First-principles data

crystal  symmetry  system  method  remark  cell volume per atom [A^3/atom]
Hf$_3$Mg$_3$NiPd$_5$  Cmm2, No. 35  pressurized to 4 GPa  r²SCAN  -  16.5
ClF$_6$K  R$\bar{3}$, No. 148  +2.25% [11$\bar{2}$0] uniaxial strain  SevenNet-l3i5 (machine-learned potential)  doubtful  15.1
AsGaSZn  R3m, No. 160  ε$_{biax}$ = +0.75% in the (0001) plane  LDA  -  20.7
Ba4PC  P2/m  -  BEEF-vdW  -  45.8